Relaxed structures from a DFT study of a Si dangling bond (backed by one Ge, one O and one Si) near the interface of SiO2 on Si0.5Ge0.5(001) strained to Si

They can include metastable forms and reference structures, such as a clean host or a free molecule. Learned potentials proposed many of the starting structures, and made any amorphous part.

A reaction's end (FGe44H7O69Si89), relaxed in r2SCAN:
210
Lattice="10.8886 0 0 0 10.8886 0 0.5626 0.159 30.5215" pbc="T T T"
O 2.901 8.176 0.128
O 8.407 2.695 0.274
Si 4.406 4.192 0.632
Si 1.717 7.115 0.582
Si 3.978 9.328 0.637
Si 1.293 1.203 0.658
Si 7.317 1.562 0.774
Si 7.495 7.351 0.8
Si 9.116 9.112 0.783
Si 9.468 3.808 0.871
Si 2.808 5.421 1.879
Ge 5.724 2.814 2.034
Si 8.319 5.504 2.027
Ge 0.146 8.245 1.958
Ge 5.622 8.229 1.986
Si 2.816 10.889 1.974
Ge 0.127 2.617 2.164
Si 8.279 10.837 2.151
Ge 4.218 1.399 3.345
Ge 4.209 6.768 3.336
Si 1.544 4.082 3.389
Ge 9.729 6.806 3.44
Si 1.503 9.565 3.422
Si 7.021 4.16 3.483
Si 6.881 9.563 3.511
Ge 9.636 1.278 3.574
Si 2.9 2.773 4.79
Ge 5.563 5.433 4.849
Si 2.877 8.187 4.752
Si 8.319 8.203 4.809
Si 8.327 2.77 4.866
Ge 0.182 5.396 4.852
Ge 0.161 10.814 4.934
Ge 5.525 10.912 4.877
Ge 1.561 1.39 6.229
Ge 1.574 6.82 6.22
Ge 6.985 6.83 6.231
Si 4.157 9.52 6.229
Ge 6.967 1.4 6.255
Si 4.201 4.085 6.25
Si 9.671 4.074 6.265
Si 9.625 9.493 6.284
Si 8.309 5.414 7.63
Ge 5.584 8.22 7.638
Si 2.845 10.861 7.639
Ge 0.168 2.748 7.67
Ge 5.593 2.776 7.67
Si 2.876 5.428 7.651
Ge 0.157 8.171 7.652
Si 8.296 10.871 7.651
Ge 4.189 1.361 9.028
Ge 9.657 6.77 9.044
Ge 9.642 1.354 9.073
Si 1.554 4.086 9.062
Si 6.992 4.101 9.07
Ge 4.213 6.814 9.067
Si 1.517 9.532 9.057
Si 6.956 9.553 9.061
Si 8.306 8.173 10.404
Si 2.894 2.749 10.456
Si 8.314 2.759 10.482
Ge 5.61 5.424 10.482
Ge 11.04 5.385 10.465
Si 2.863 8.213 10.461
Ge 11.03 10.846 10.487
Ge 5.559 10.893 10.458
Si 9.602 9.483 11.827
Ge 1.568 1.361 11.864
Ge 6.922 1.405 11.883
Si 4.228 4.076 11.877
Si 9.671 4.069 11.896
Ge 1.548 6.782 11.855
Ge 7.014 6.819 11.88
Si 4.178 9.574 11.868
Ge 10.964 8.116 13.219
Ge 5.593 8.246 13.213
Si 8.225 10.806 13.183
Ge 11.077 2.729 13.277
Si 2.916 5.415 13.266
Si 8.348 5.418 13.298
Si 2.871 10.89 13.332
Ge 5.569 2.797 13.381
Ge 9.61 1.246 14.512
Ge 4.275 6.85 14.637
Si 1.465 9.441 14.563
Si 1.6 4.077 14.668
Si 6.924 9.539 14.684
Ge 4.181 1.398 14.832
Si 7.028 4.147 14.753
Ge 9.65 6.778 14.774
Si 10.942 10.718 15.869
Si 8.384 2.657 15.976
Si 2.807 8.167 15.978
Ge 11.135 5.382 16.11
Ge 5.823 5.705 16.132
Si 8.276 8.235 16.095
Si 3.032 2.993 16.231
Ge 5.626 10.889 16.185
O 1.092 0.892 16.562
Si 10.089 3.6 17.264
Si 7.326 1.164 17.429
Si 4.241 4.598 17.374
Si 1.837 6.58 17.409
Si 3.985 9.605 17.363
Si 9.451 9.751 17.386
Si 0.817 1.989 17.724
O 2.309 2.645 17.722
Ge 6.954 7.174 17.785
O 3.075 5.632 17.922
O 8.421 10.927 17.926
H 3.072 10.554 18.06
H 9.656 3.989 18.618
O 6.82 2.006 18.733
O 5.024 3.973 18.659
O 1.123 7.207 18.733
O 10.008 8.96 18.716
Si 5.343 8.544 18.887
O 0.357 1.16 19.038
Si 6.334 3.397 19.403
O 7.556 4.473 19.447
O 9.609 6.41 19.483
Si 10.65 7.665 19.466
Si 8.026 6.026 19.671
O 5.96 9.823 19.738
O 4.734 7.52 20.025
Si 10.95 1.201 20.623
O 5.867 3.082 20.902
O 9.357 1.141 20.974
O 11.056 8.126 20.963
O 0.687 2.579 21.155
Si 5.67 10.374 21.239
O 4.678 0.755 21.305
O 7.761 6.333 21.26
O 0.736 10.758 21.27
O 3.277 2.924 21.52
Si 4.556 7.646 21.635
Si 4.738 2.31 21.753
O 1.632 4.944 21.833
Si 10.968 9.425 21.924
O 7.07 10.858 21.856
Si 1.799 3.329 22.043
O 3.026 7.274 22
Si 8.622 0.246 22.121
O 4.966 9.16 22.063
O 9.392 9.714 22.193
O 5.495 6.609 22.432
Si 7 6.086 22.677
Si 2.317 6.053 22.789
O 7 4.524 23.128
O 5.225 2.499 23.29
O 0.827 9.136 23.322
O 8.753 1.015 23.53
O 1.514 2.852 23.56
O 3.457 5.248 23.613
O 1.265 6.616 23.866
O 7.62 6.944 23.902
Si 6.215 3.49 24.109
H 1.977 3.272 24.291
Si 0.629 7.984 24.441
O 9.956 7.731 24.66
Si 8.126 1.228 24.995
O 7.219 2.571 24.979
Si 3.934 5.151 25.142
O 5.341 4.37 25.153
Si 8.552 7.206 25.198
O 7.241 10.805 25.401
O 2.759 4.257 25.833
O 4.082 6.61 25.805
O 1.299 8.391 25.831
O 9.369 1.466 26.004
O 8.746 5.811 26.018
O 7.951 8.355 26.18
O 5.441 8.888 26.218
H 2.55 10.509 26.199
Si 6.906 9.575 26.414
O 0.818 2.676 26.712
Si 4.548 7.71 26.907
Si 2.024 9.35 26.923
Si 2.084 3.584 27.128
Si 10.189 2.235 27.156
O 9.399 3.618 27.5
Si 9.019 5.203 27.495
O 3.235 8.422 27.533
O 3.238 2.623 27.787
O 5.363 4.218 27.913
O 6.975 10.217 27.904
O 5.435 6.892 28.009
O 0.897 9.796 28.009
H 3.032 1.079 28.157
O 1.708 4.745 28.167
O 10.267 6.031 28.155
O 5.496 1.518 28.303
O 10.363 1.169 28.368
O 7.663 5.415 28.351
Si 4.68 2.887 28.531
F 3.073 0.232 28.586
Si 6.074 5.523 28.601
Si 6.255 0.256 29.016
Si 0.635 5.553 29.071
Si 10.97 10.71 29.066
O 9.827 9.758 29.723
O 1.453 6.758 29.769
H 7.763 7.299 29.886
O 5.266 10.202 29.879
O 7.363 0.941 29.962
O 4.419 3.206 30.094
H 2.394 2.289 30.181
O 10.926 4.53 30.154
O 5.78 5.436 30.201
O 0.923 0.282 30.371

A reaction's end (FGe44H7O69Si89), relaxed in r2SCAN:
210
Lattice="10.8886 0 0 0 10.8886 0 0.5626 0.159 30.5215" pbc="T T T"
O 2.905 8.138 0.141
O 8.429 2.661 0.265
Si 4.357 4.216 0.628
Si 1.707 7.089 0.578
Si 1.411 0.927 0.72
Si 7.318 1.536 0.747
Si 9.122 9.062 0.749
Si 3.998 9.256 0.678
Si 9.48 3.798 0.843
Si 7.534 7.275 0.794
Si 2.822 5.442 1.913
Ge 0.288 2.628 2.006
Ge 5.686 2.772 1.979
Ge 0.134 8.196 1.965
Ge 5.679 8.179 1.979
Si 8.32 5.435 2.063
Si 2.835 10.688 2.147
Si 8.305 10.81 2.108
Ge 9.741 1.273 3.447
Ge 4.228 1.352 3.353
Si 1.58 4.065 3.388
Ge 4.238 6.763 3.356
Si 6.99 4.093 3.469
Ge 9.728 6.758 3.452
Si 1.473 9.427 3.528
Si 6.92 9.543 3.496
Si 2.916 2.738 4.793
Si 8.377 2.719 4.795
Si 2.898 8.11 4.823
Si 8.332 8.174 4.811
Ge 0.196 5.354 4.855
Ge 5.572 5.391 4.852
Ge 0.153 10.8 4.929
Ge 5.552 10.874 4.874
Ge 1.571 1.357 6.227
Ge 7.018 1.361 6.223
Si 9.674 4.032 6.245
Ge 6.994 6.796 6.227
Si 4.178 9.494 6.241
Si 4.214 4.048 6.257
Ge 1.588 6.747 6.258
Si 9.63 9.471 6.284
Ge 5.635 2.741 7.646
Si 8.323 5.382 7.619
Ge 0.174 8.147 7.646
Ge 5.599 8.187 7.643
Si 2.861 10.838 7.642
Ge 0.174 2.717 7.663
Si 2.891 5.371 7.68
Si 8.308 10.839 7.659
Ge 4.214 1.342 9.016
Ge 9.667 6.747 9.034
Ge 9.653 1.328 9.073
Si 1.556 4.044 9.075
Si 7.008 4.076 9.065
Ge 4.223 6.786 9.072
Si 1.531 9.508 9.056
Si 6.964 9.525 9.066
Si 8.318 8.148 10.403
Si 2.911 2.719 10.456
Si 8.326 2.738 10.48
Ge 5.625 5.399 10.481
Ge 11.048 5.365 10.463
Si 2.874 8.191 10.462
Ge 11.043 10.824 10.485
Ge 5.569 10.872 10.458
Si 9.611 9.465 11.824
Ge 1.581 1.337 11.865
Ge 6.93 1.389 11.881
Si 4.237 4.058 11.875
Si 9.678 4.053 11.896
Ge 1.554 6.765 11.854
Ge 7.023 6.799 11.881
Si 4.185 9.557 11.868
Ge 10.973 8.103 13.218
Ge 5.602 8.233 13.211
Si 8.235 10.792 13.18
Ge 11.088 2.716 13.273
Si 2.925 5.4 13.263
Si 8.357 5.403 13.3
Si 2.88 10.872 13.337
Ge 5.579 2.784 13.381
Ge 9.615 1.239 14.509
Ge 4.278 6.842 14.635
Si 1.468 9.431 14.566
Si 1.605 4.069 14.665
Si 6.929 9.532 14.681
Ge 4.187 1.389 14.831
Si 7.031 4.14 14.756
Ge 9.656 6.77 14.772
Si 10.946 10.714 15.868
Si 8.388 2.651 15.976
Si 2.809 8.156 15.979
Ge 11.143 5.38 16.106
Ge 5.828 5.708 16.133
Si 8.282 8.231 16.091
Si 3.037 2.988 16.227
Ge 5.632 10.883 16.186
O 1.095 0.885 16.568
Si 10.094 3.601 17.256
Si 7.329 1.161 17.436
Si 4.244 4.597 17.368
Si 1.839 6.575 17.418
Si 3.984 9.601 17.356
Si 9.454 9.749 17.381
Si 0.819 1.992 17.72
O 2.314 2.642 17.718
Ge 6.957 7.185 17.786
O 3.079 5.627 17.927
O 8.425 10.923 17.927
H 3.068 10.554 18.045
O 5.033 3.964 18.643
H 9.669 3.994 18.611
O 6.829 2.005 18.743
O 1.124 7.199 18.743
O 10.016 8.959 18.707
Si 5.349 8.567 18.888
O 11.232 1.183 19.04
Si 6.347 3.408 19.395
O 7.571 4.48 19.418
O 9.608 6.422 19.505
Si 10.654 7.674 19.473
Si 8.024 6.034 19.671
O 5.943 9.872 19.717
O 4.767 7.549 20.043
Si 10.937 1.256 20.625
O 5.879 3.135 20.902
O 9.345 1.21 20.984
O 11.056 8.163 20.963
O 0.686 2.642 21.127
Si 5.637 10.45 21.206
O 4.643 0.833 21.253
O 7.73 6.324 21.255
O 0.71 10.808 21.277
O 3.268 3.033 21.477
Si 4.559 7.716 21.646
Si 4.714 2.382 21.726
O 7.037 10.938 21.823
O 1.58 5.016 21.891
Si 10.932 9.469 21.912
Si 1.787 3.395 22.033
O 3.028 7.323 21.988
O 4.922 9.251 22.039
Si 8.592 0.293 22.104
O 9.348 9.749 22.141
O 5.516 6.735 22.489
Si 7 6.143 22.697
Si 2.323 6.123 22.812
O 6.939 4.593 23.182
O 5.18 2.546 23.269
O 0.763 9.2 23.325
O 8.72 1.016 23.536
O 1.526 2.854 23.529
O 3.482 5.297 23.586
O 1.349 6.734 23.942
O 7.713 7.007 23.868
Si 6.157 3.52 24.123
H 1.93 3.295 24.285
Si 0.662 8.089 24.492
O 10.023 7.749 24.804
Si 8.066 1.236 24.99
O 7.167 2.581 24.962
Si 3.873 5.153 25.137
O 5.266 4.348 25.194
Si 8.57 7.238 25.221
O 7.18 10.813 25.395
O 2.635 4.294 25.751
O 4.022 6.596 25.835
O 1.355 8.641 25.828
O 9.293 1.474 26.014
O 8.678 5.813 26.005
O 7.943 8.388 26.188
O 5.425 8.842 26.193
Si 6.862 9.581 26.41
H 2.804 10.631 26.417
O 0.751 2.678 26.666
Si 4.547 7.676 26.921
Si 2.144 9.452 26.986
Si 10.143 2.236 27.146
Si 2.01 3.609 27.076
O 9.387 3.636 27.514
Si 8.992 5.22 27.482
O 3.266 8.419 27.583
O 3.178 2.706 27.714
O 6.867 10.232 27.898
O 5.378 4.161 27.959
O 5.434 6.852 28.011
O 1.61 4.8 28.086
O 10.226 6.113 28.085
O 1.11 9.948 28.138
O 10.305 1.136 28.346
O 5.353 1.511 28.413
O 7.655 5.407 28.366
Si 4.537 2.896 28.555
Si 6.066 5.481 28.615
Si 6.173 0.259 29.039
Si 0.581 5.627 29.015
Si 10.955 10.727 29.095
H 0.812 2.604 29.437
H 1.527 2.782 29.445
O 1.454 6.781 29.741
O 9.858 9.671 29.67
O 7.34 0.912 29.945
H 7.786 7.226 29.887
O 5.193 10.197 29.911
F 2.978 1.227 29.989
O 4.199 3.361 30.081
O 10.784 4.692 30.125
O 5.792 5.433 30.224
O 0.75 0.314 30.495

A reaction's end (FGe44H7O69Si89), relaxed in r2SCAN:
210
Lattice="10.8886 0 0 0 10.8886 0 0.5626 0.159 30.5215" pbc="T T T"
O 2.897 8.175 0.137
O 8.395 2.689 0.268
Si 4.421 4.128 0.597
Si 1.722 7.095 0.576
Si 3.986 9.318 0.637
Si 1.207 1.229 0.717
Si 7.311 1.553 0.777
Si 7.485 7.35 0.794
Si 9.125 9.093 0.774
Si 9.437 3.821 0.867
Si 2.813 5.38 1.843
Si 2.825 0.026 1.943
Ge 5.73 2.804 2.049
Si 8.297 5.507 2.033
Ge 0.149 8.226 1.955
Ge 5.618 8.222 1.993
Si 8.28 10.822 2.14
Ge 0.065 2.641 2.212
Ge 4.216 1.398 3.35
Ge 4.192 6.747 3.317
Si 1.54 4.085 3.388
Ge 9.721 6.802 3.44
Si 1.498 9.58 3.395
Si 7.01 4.162 3.494
Si 6.879 9.56 3.51
Ge 9.598 1.265 3.598
Si 2.868 8.189 4.73
Si 2.89 2.771 4.79
Si 8.314 8.2 4.809
Si 8.305 2.771 4.883
Ge 0.177 5.396 4.853
Ge 5.547 5.435 4.85
Ge 0.157 10.81 4.929
Ge 5.52 10.908 4.877
Ge 1.553 1.388 6.228
Ge 1.566 6.829 6.213
Ge 6.976 6.828 6.23
Si 4.149 9.512 6.22
Ge 6.948 1.399 6.266
Si 4.189 4.085 6.251
Si 9.667 4.072 6.267
Si 9.62 9.492 6.282
Si 2.865 5.433 7.646
Si 8.301 5.412 7.628
Ge 5.576 8.218 7.637
Si 2.838 10.855 7.633
Ge 0.161 2.745 7.672
Ge 5.576 2.777 7.677
Ge 0.149 8.172 7.652
Si 8.289 10.871 7.65
Ge 4.175 1.357 9.029
Ge 9.648 6.769 9.042
Ge 9.634 1.353 9.073
Si 1.546 4.088 9.06
Si 6.984 4.1 9.069
Ge 4.205 6.813 9.065
Si 1.51 9.532 9.056
Si 6.949 9.552 9.059
Si 8.298 8.174 10.403
Si 2.884 2.75 10.455
Si 8.306 2.759 10.48
Ge 5.603 5.424 10.48
Ge 11.031 5.385 10.463
Si 2.856 8.213 10.459
Ge 11.023 10.846 10.485
Ge 5.552 10.893 10.457
Si 9.595 9.484 11.826
Ge 1.559 1.362 11.864
Ge 6.914 1.406 11.882
Si 4.221 4.075 11.875
Si 9.662 4.069 11.894
Ge 1.541 6.782 11.852
Ge 7.006 6.819 11.879
Si 4.17 9.574 11.866
Ge 10.959 8.117 13.217
Ge 5.585 8.248 13.212
Si 8.218 10.807 13.182
Ge 11.067 2.73 13.277
Si 2.909 5.415 13.263
Si 8.341 5.418 13.296
Si 2.864 10.892 13.33
Ge 5.562 2.797 13.381
Ge 9.601 1.248 14.514
Ge 4.269 6.851 14.635
Si 1.459 9.443 14.562
Si 1.593 4.078 14.664
Si 6.917 9.54 14.682
Ge 4.173 1.398 14.83
Si 7.021 4.148 14.752
Ge 9.645 6.779 14.769
Si 10.935 10.719 15.868
Si 8.375 2.659 15.979
Si 2.803 8.169 15.977
Ge 11.13 5.385 16.105
Ge 5.817 5.708 16.13
Si 8.271 8.236 16.09
Si 3.025 2.995 16.227
Ge 5.619 10.889 16.185
O 1.086 0.89 16.565
Si 10.084 3.604 17.259
Si 7.317 1.163 17.432
Si 4.235 4.6 17.369
Si 1.832 6.581 17.407
Si 3.982 9.602 17.367
Si 9.444 9.751 17.383
Si 0.81 1.993 17.721
O 2.303 2.648 17.718
Ge 6.955 7.174 17.78
O 3.07 5.634 17.92
O 8.415 10.927 17.924
H 3.069 10.552 18.063
O 5.017 3.968 18.65
H 9.66 3.993 18.615
O 6.809 1.999 18.739
O 1.117 7.208 18.73
O 10.001 8.958 18.711
Si 5.352 8.549 18.887
O 11.23 1.175 19.038
Si 6.327 3.398 19.398
O 7.554 4.468 19.424
O 9.604 6.409 19.481
Si 10.644 7.666 19.462
Si 8.023 6.018 19.665
O 5.967 9.834 19.731
O 4.763 7.521 20.031
Si 10.945 1.217 20.626
O 5.862 3.106 20.903
O 9.355 1.161 20.988
O 11.05 8.131 20.957
O 0.692 2.592 21.153
Si 5.669 10.394 21.228
O 4.676 0.775 21.279
O 7.756 6.304 21.256
O 0.729 10.766 21.26
O 3.275 2.942 21.531
Si 4.572 7.662 21.639
Si 4.736 2.323 21.751
O 1.623 4.961 21.85
Si 10.96 9.434 21.913
O 7.066 10.879 21.853
O 3.042 7.279 21.988
Si 8.618 0.257 22.127
Si 1.795 3.344 22.053
O 4.96 9.185 22.053
O 9.384 9.721 22.182
O 5.518 6.648 22.457
Si 7.01 6.085 22.685
Si 2.337 6.065 22.791
O 6.981 4.529 23.156
O 5.231 2.486 23.286
O 0.822 9.15 23.309
O 8.751 1.006 23.546
O 1.503 2.861 23.564
O 3.483 5.25 23.595
O 1.32 6.649 23.892
O 7.679 6.94 23.886
Si 6.202 3.479 24.126
H 1.924 3.302 24.309
Si 0.662 8.013 24.445
O 10.004 7.723 24.703
Si 8.128 1.222 25.013
O 7.214 2.56 24.99
Si 3.916 5.143 25.138
O 5.309 4.335 25.172
Si 8.587 7.189 25.2
O 7.254 10.794 25.428
O 2.697 4.3 25.809
O 4.09 6.605 25.794
O 1.344 8.488 25.812
O 9.374 1.462 26.018
O 8.758 5.786 26.011
O 7.979 8.334 26.178
O 5.469 8.863 26.24
H 2.698 10.55 26.317
Si 6.936 9.55 26.428
O 0.83 2.664 26.715
Si 4.576 7.676 26.912
Si 2.096 9.368 26.939
Si 2.107 3.569 27.128
Si 10.209 2.229 27.163
O 9.416 3.609 27.516
Si 9.045 5.195 27.493
O 3.27 8.399 27.553
O 3.3 2.653 27.704
O 5.461 4.145 27.912
O 7.026 10.162 27.931
O 5.451 6.834 28.002
O 10.299 6.033 28.125
O 1.012 9.845 28.056
O 5.499 1.433 28.24
O 1.714 4.718 28.184
O 10.371 1.156 28.378
O 7.705 5.425 28.369
Si 4.705 2.821 28.48
H 3.024 0.575 28.599
Si 6.109 5.472 28.596
Si 6.27 0.22 29.002
H 3.243 10.883 28.999
Si 0.646 5.544 29.064
Si 10.993 10.713 29.077
O 9.863 9.736 29.712
O 1.464 6.758 29.756
O 5.253 10.168 29.849
H 7.744 7.298 29.884
O 7.34 0.928 29.975
F 2.124 2.455 30.099
O 4.527 3.102 30.069
O 10.888 4.573 30.168
O 5.791 5.397 30.194
O 0.941 0.266 30.402

A reaction's end (FGe44H7O69Si89), relaxed in r2SCAN:
210
Lattice="10.8886 0 0 0 10.8886 0 0.5626 0.159 30.5215" pbc="T T T"
O 2.904 8.164 0.134
O 8.424 2.695 0.238
Si 4.397 4.21 0.642
Si 1.705 7.113 0.56
Si 7.315 1.572 0.731
Si 3.979 9.296 0.676
Si 1.402 1.008 0.777
Si 9.475 3.828 0.834
Si 7.541 7.295 0.799
Si 9.14 9.081 0.758
Si 2.807 5.435 1.88
Ge 5.716 2.795 2.018
Ge 0.144 8.208 1.974
Ge 5.669 8.202 1.959
Ge 0.223 2.633 2.057
Si 8.315 5.451 2.076
Si 8.293 10.832 2.094
Si 2.821 10.714 2.154
Ge 4.221 6.772 3.33
Ge 4.226 1.368 3.357
Si 1.565 4.075 3.385
Ge 9.69 1.29 3.482
Si 6.997 4.123 3.503
Ge 9.729 6.774 3.456
Si 1.473 9.445 3.536
Si 6.91 9.559 3.485
Si 8.355 2.737 4.833
Si 2.908 2.755 4.791
Si 2.891 8.116 4.819
Si 8.325 8.192 4.805
Ge 0.192 5.368 4.859
Ge 5.552 5.418 4.853
Ge 0.137 10.814 4.929
Ge 5.548 10.886 4.875
Ge 1.562 1.37 6.224
Ge 6.998 1.371 6.243
Ge 6.986 6.815 6.224
Si 4.173 9.501 6.237
Si 9.674 4.046 6.258
Si 4.203 4.065 6.257
Ge 1.583 6.759 6.262
Si 9.621 9.484 6.287
Si 8.315 5.397 7.619
Ge 0.166 8.158 7.646
Ge 5.594 8.2 7.646
Si 2.853 10.846 7.635
Ge 0.172 2.727 7.67
Ge 5.617 2.756 7.654
Si 2.883 5.382 7.685
Si 8.3 10.849 7.665
Ge 4.2 1.35 9.017
Ge 9.659 6.758 9.035
Ge 9.648 1.337 9.076
Si 1.552 4.053 9.081
Si 7 4.087 9.064
Ge 4.219 6.796 9.073
Si 1.525 9.518 9.054
Si 6.958 9.534 9.071
Si 8.312 8.157 10.406
Si 2.904 2.726 10.46
Si 8.319 2.748 10.479
Ge 5.619 5.408 10.482
Ge 11.04 5.374 10.463
Si 2.867 8.2 10.46
Ge 11.038 10.831 10.486
Ge 5.56 10.882 10.458
Si 9.607 9.471 11.825
Ge 1.575 1.343 11.867
Ge 6.924 1.398 11.88
Si 4.233 4.064 11.876
Si 9.672 4.06 11.895
Ge 1.549 6.772 11.852
Ge 7.019 6.805 11.881
Si 4.179 9.564 11.868
Ge 10.968 8.108 13.218
Ge 5.597 8.239 13.209
Si 8.229 10.799 13.178
Ge 11.083 2.721 13.272
Si 2.92 5.406 13.262
Si 8.352 5.408 13.3
Si 2.876 10.878 13.337
Ge 5.574 2.789 13.382
Ge 9.612 1.242 14.506
Ge 4.276 6.845 14.631
Si 1.465 9.434 14.564
Si 1.602 4.072 14.664
Si 6.925 9.537 14.678
Ge 4.183 1.392 14.831
Si 7.029 4.144 14.754
Ge 9.652 6.773 14.772
Si 10.943 10.717 15.865
Si 8.386 2.653 15.972
Si 2.809 8.16 15.975
Ge 11.139 5.381 16.105
Ge 5.825 5.709 16.128
Si 8.277 8.235 16.087
Si 3.034 2.991 16.227
Ge 5.628 10.885 16.185
O 1.092 0.888 16.564
Si 10.09 3.601 17.256
Si 7.328 1.163 17.429
Si 4.243 4.598 17.365
Si 1.84 6.576 17.408
Si 3.981 9.602 17.358
Si 9.451 9.751 17.378
Si 0.816 1.993 17.719
O 2.31 2.645 17.718
Ge 6.951 7.188 17.779
O 3.078 5.629 17.922
O 8.422 10.925 17.924
H 3.065 10.555 18.047
O 5.03 3.968 18.644
H 9.661 3.989 18.611
O 6.83 2.01 18.734
O 1.127 7.204 18.732
O 10.013 8.96 18.704
Si 5.342 8.561 18.889
O 11.233 1.179 19.037
Si 6.344 3.407 19.391
O 7.564 4.484 19.426
O 9.609 6.415 19.478
Si 10.652 7.669 19.458
Si 8.024 6.039 19.657
O 5.938 9.859 19.727
O 4.756 7.537 20.039
Si 10.936 1.234 20.622
O 5.879 3.114 20.895
O 9.343 1.181 20.978
O 11.053 8.14 20.953
O 0.682 2.613 21.144
O 7.743 6.354 21.239
Si 5.641 10.424 21.222
O 4.651 0.809 21.284
O 0.711 10.783 21.265
O 3.272 3.002 21.475
Si 4.558 7.688 21.645
Si 4.722 2.365 21.73
O 7.042 10.908 21.838
O 1.59 4.983 21.88
Si 10.936 9.445 21.903
Si 1.794 3.364 22.035
O 3.03 7.294 21.996
O 4.929 9.218 22.049
Si 8.598 0.268 22.105
O 9.354 9.725 22.142
O 5.514 6.693 22.474
Si 7.015 6.139 22.678
Si 2.32 6.089 22.809
O 6.993 4.579 23.135
O 5.192 2.562 23.27
O 0.774 9.169 23.31
O 8.737 0.997 23.533
O 1.544 2.83 23.538
O 3.471 5.267 23.599
O 1.323 6.688 23.923
O 7.7 7.005 23.865
Si 6.201 3.53 24.094
H 2.008 3.229 24.281
Si 0.658 8.054 24.471
O 10.015 7.74 24.792
O 7.193 2.583 24.942
Si 8.098 1.242 24.987
Si 3.922 5.151 25.135
O 5.343 4.399 25.159
Si 8.564 7.231 25.216
O 7.213 10.828 25.423
O 2.755 4.229 25.795
O 4.037 6.603 25.819
O 1.376 8.585 25.799
O 9.328 1.51 25.993
O 8.669 5.803 25.997
O 7.948 8.383 26.19
O 5.437 8.857 26.171
Si 6.877 9.584 26.415
H 2.789 10.612 26.352
O 0.769 2.704 26.653
Si 4.56 7.692 26.899
Si 2.143 9.433 26.94
Si 1.998 3.654 27.094
Si 10.168 2.243 27.155
O 9.409 3.644 27.528
Si 8.987 5.221 27.478
O 3.281 8.433 27.561
O 3.096 2.73 27.885
O 5.328 4.201 27.916
O 6.859 10.212 27.918
O 1.584 4.902 28.021
O 5.447 6.878 27.995
O 10.192 6.148 28.082
O 1.097 9.928 28.072
O 10.298 1.097 28.309
O 5.337 1.504 28.304
O 7.638 5.384 28.351
Si 4.577 2.907 28.538
Si 6.055 5.5 28.598
Si 6.154 0.282 29.016
Si 0.561 5.685 29.006
Si 10.997 10.727 29.073
H 1.971 2.503 29.202
F 1.078 2.744 29.41
O 1.454 6.841 29.71
O 9.895 9.699 29.689
O 7.288 0.982 29.924
H 7.808 7.224 29.89
O 5.128 10.283 29.905
O 4.356 3.264 30.102
O 10.766 4.811 30.165
O 5.775 5.441 30.201
H 2.951 1.683 30.344
O 0.926 0.266 30.406
